Co2 Cu1 Pt2(010) (Imm2, No. 44), 7.2-Å-thick slab / HISS / work function: 4.84 eV
Rh1 Sn4(001) (I4_1/acd, No. 142), 5.8-Å-thick slab / WC / work function: 4.07 eV
Cu2 Y3 Zn4(110) (C2/m, No. 12), 7.9-Å-thick slab / DFT-PBEsol / work function: 3.69 eV
CaSn2, (10-10) film, about 12 Å thick, with Ga for the outermost Sn / PBEsol+D3(BJ) / work function: 4.05 eV
Au3 Bi1 In2(010) (Cmcm, No. 63), 3.8-Å-thick slab / DFT (LDA) / work function: 4.16 eV
Ge1 Y1 Zr1(100) (P4/nmm, No. 129), 4.1-Å-thick slab / DFT-HSE06 / work function: 3.11 eV
C1 Nb1 Ta1(11-20) (P3m1, No. 156), 4.7-Å-thick slab / optB86b-vdW / work function: 3.70 eV
Co1 Fe1 Ni3(110) (I4mm, No. 107), 6.9-Å-thick slab / DFT-r2SCAN / work function: 4.61 eV
N1 Ti1 Zr2(010) (Immm, No. 71), 6.1-Å-thick slab / vdW-DF-C09 / work function: 2.77 eV
TaAsTe (Immm), (001) surface, 12.9 Å film / BLYP / work function: 4.48 eV
NiAs-type IrSn(110) (P6_3/mmc, No. 194), 10.4-Å-thick slab / DFT-PBEsol / work function: 4.47 eV
Ni3Au2CuSn6 (P-31m), (11-20) surface, 10.6 Å film / DFT-r2SCAN / work function: 4.48 eV